DFT results

With r²SCAN+rVV10, we obtain for polar orthorhombic (Pca21) ZrO2 with N on 3.12% of the anion sites and compensating vacancies on 1.56% of the O sites ((001) film at -2% biaxial strain, Zr32O61N2 cell, single domain, axis 1 the long one and 3 along the polarization as counted from fluorite) (remark: not checked against measurements) an elastic stiffness coefficient c11 (Voigt notation) of 439 GPa, an elastic stiffness coefficient c22 (Voigt notation) of 393 GPa, an elastic stiffness coefficient c33 (Voigt notation) of 418 GPa, an elastic stiffness coefficient c23 (Voigt notation) of 152 GPa, an elastic stiffness coefficient c13 (Voigt notation) of 138 GPa and an elastic stiffness coefficient c12 (Voigt notation) of 200 GPa.

Calculations on Ge on In's site in zinc-blende InAs (F-43m) with r²SCAN+rVV10 with HSE06 band edges (remark: this method missed its lab check) yield a most positive stable charge state of 1 e and a lowest thermodynamically stable charge state of 0.00 e.

With RPBE//r²SCAN+rVV10, we obtain for the etch step (*O)3SiF + FNO(g) → (*O)2SiF2 + *ONO (FNO breaking the Si-O back bond) on amorphous SiO2 surface bearing 4.1 OH per square nanometer (Si site, starting coordination 1 F (1.58 Å) + 3 O (1.60, 1.61, 1.63 Å), rupture of the 1.60 Å bond, lateral cell area 1.45 nm²) (remark: r2SCAN+rVV10 missed its lab check on barriers; a lower path may exist; one patch of a glass that a learned potential made; one site of one small amorphous model; the reference surface relaxed to a lower form; the surface is metastable, as it has a lower form) a reaction barrier measured from the adsorbed initial state of 0.60 eV, a saddle-point energy relative to the separated-reactant asymptote of 0.64 eV, an energy barrier for the reverse reaction of 0.04 eV and an Ea,overall (largest value of later-state energy minus earlier-state energy) of 0.64 eV.

Calculations on gaseous Mn(allyl)⁺ (sextet, cation of: (allyl)manganese) with r²SCAN-D4//ωB97X-D3(BJ) (remark: the quartet is spin-contaminated, so the true gap may differ much) yield a quartet-state electronic energy with respect to the sextet state of 0.27 eV.

With LAK on r²SCAN geometries, we obtain for a Zn atom (bonded to 4 O; 3.75 Å from the defect) at an O vacancy (charge +2; the missing O was bonded to 2 Ga and 1 Zn; nearest metals Zn at 2.1 Å, Ga at 2.3 Å, Ga at 2.8 Å, Zn at 3.1 Å and In at 3.1 Å) in amorphous 2:1:2 indium-gallium-zinc oxide (remark: such values missed their lab check; a learned potential made the glass) a ⁶⁷Zn C_Q of -20.9 MHz.

Calculations on gaseous TiCl2(NMe2) (name: dichloro(dimethylamido)titanium) with CCSD(T)//ωB97X-D3(BJ) (remark: not checked against measurements; a large triples correction) yield a vertical ionization potential of 7.58 eV.

With optB88-vdW on rev-vdW-DF2 geometries, we obtain for an ordered monolayer of the alcohol C4H10O (R-OH → RO* + H*, R = butyl, H* on a surface anion) on bare (101) surface of anatase TiO2 (coverage 5.17 molecules nm⁻², 2 per surface cell) (remark: not checked against measurements; protons moved, so the layer isn't quite the equation's product) a reaction energy per molecule relative to the uncoated surface and gas-phase molecules (negative = favorable) of -1.37 eV.

With RPBE//rev-vdW-DF2, we obtain for AlCl3 on Al/Ni-terminated NiAl(110) in the presence of preadsorbed chlorine (7.5 × 10¹⁴ atoms/cm²) (A = 0.94 nm²) (remark: the same calculation in rev-vdW-DF2 missed its lab check on clean surfaces; the layer rearranges into a higher form than its reference, and a lower one may exist; an adsorbed state may be short-lived) a chemisorption or physisorption energy (negative if bound) of 1.05 eV and a change in E_ads with respect to the pristine surface (positive = less strongly bound) of 1.83 eV.